At the r2SCAN+rVV10 level, TiAgRbCl6 [No. 149] shows a CBM effective mass of 7.90 m_e.